Calculated properties

Formula & Case & Method & Remark & Result \\
\hline
the Σ93 (825)[11-2] symmetric tilt grain boundary in fcc Cu & - & r²SCAN & not checked against measurements & ideal work of separation 2.90 J/m² \\
Σ17(223)[1$\bar{1}$0] STGB in rocksalt HfN & - & RPBE & not checked against measurements; a lower structure may exist; the cut leaves faces that lie above the crystal's plain ones; may depend on the cell's size & ideal work of separation 2.91 J/m² \\
(41$\bar{5}$1) twin interface in WC with the WC-type structure & - & PBEsol & not checked against measurements & ideal work of separation 4.65 J/m² \\
Σ35 (513)[11-2] symmetric tilt grain boundary in CsCl-type IrAl & - & RPBE & not checked against measurements & ideal work of separation 2.61 J/m² \\
symmetrical Σ5 (210) tilt boundary about [001] in fcc iridium & - & PBEsol & not checked against measurements & ideal work of separation 5.34 J/m² \\
monoclinic HfO$_2$ with a ($\bar{1}$13) twin boundary & - & HSE06 & not checked against measurements; may depend on the cell's size & ideal work of separation 1.73 J/m² \\
bcc Mo(110)/O (21.4 atoms/nm²)/bcc Mo(110) interface & written bottom/top, parallel close-packed rows & PBEsol & the same calculation in r2SCAN missed its lab check; an idealized interface; the parted faces rebuild; a lower structure may exist & smallest work of separation among the possible fracture planes 1.49 J/m² \\
bcc W(001)/F (8.3 atoms/nm²)/bcc W(001) interface & written bottom/top, parallel close-packed rows & PBEsol & the same calculation in r2SCAN missed its lab check; an idealized interface & smallest work of separation among the possible fracture planes 3.00 J/m² \\
Σ5 (310)[001] symmetric tilt grain boundary in bcc Ta & - & PBEsol & not checked against measurements; may depend on the cell's size & ideal work of separation 4.36 J/m² \\
(104)[010] symmetric tilt GB in C11b-structured WSi$_2$ & - & RPBE & not checked against measurements; the cut leaves faces that lie above the crystal's plain ones & ideal work of separation 3.27 J/m² \\
the Σ25 (534)[11-2] symmetric tilt grain boundary in fcc Rh & - & PBEsol & not checked against measurements & ideal work of separation 4.03 J/m² \\
Σ29(730)[001] symmetric tilt GB in fcc Al & - & r²SCAN & not checked against measurements & ideal work of separation 1.63 J/m² \\